According to r2SCAN+rVV10, the etch step *TaF3 + *F → TaF4(g) (the Ta is an adatom, and takes F from the terrace) on F-covered Ta(110) (0.8 F atoms per nm² on the terrace) (1.23 nm² slab cell) (remark: its electronic state is in doubt; the open-shell product is less sure) has a zero-point correction to the reaction energy (to the separated products) of -0.03 eV.

According to PBEsol on r2SCAN+rVV10 geometries, an M-phase (P21/c) ZrO2 (001) film with 6 layers of metal ions and vacuum on both sides (p(2×1), clean surfaces, 1 Sr on Zr sites plus 1 O vacancy per 54 Å², dopants one cation layer below the surface) (remark: not checked against measurements) has a solution energy (taking up rock-salt SrO and giving off monoclinic ZrO2) of 0.276 eV per Sr and a change on doping in the vacuum-level step (face near the dopants minus far face) of -0.94 eV.

At the HISS level, Fe on Hf's site in HfZrO4 (space group Pc) (net spin 4 μB at charge +2 and 5 μB at charge +1, in a metastable form at charge +2) (remark: the same atoms are lower as another defect; may be a broken-symmetry spin state; the spin is unsure; the host also self-traps holes; such values missed their lab check) shows a vertical photoionization energy (hole release from charge +2) of 2.29 eV.

At the hybrid DFT (HSE06) level, the S_P–S_P complex in 3C-GaP (charge +1, spin 1/2, about C2v symmetry, nucleus: P with 4 Ga at 2.35 to 2.36 Å, 9.7 Å from the atom with the most spin, mean of 4 alike) (remark: this charge is never the stable one; the isotropic part lacks core polarization) shows a principal ³¹P hyperfine value (smallest in size) of 6.75 MHz, a principal ³¹P hyperfine value (middle in size) of 7.07 MHz and a principal ³¹P hyperfine value (largest in size) of 7.45 MHz.